Calculated properties

Calculations on KSc2InS4 (P2/m) with r²SCAN yield a compression modulus of 53 GPa. With HSE06+D3, we obtain for Sb₂OSeS (C2/m) an ε$_{∞}$ of 9.71, a lowest optical phonon frequency at Γ of 12 1/cm, a highest zone-centre phonon wavenumber with the longitudinal-optical (LO) correction of 643 1/cm and an in-plane optical anisotropy Δn of 0.545.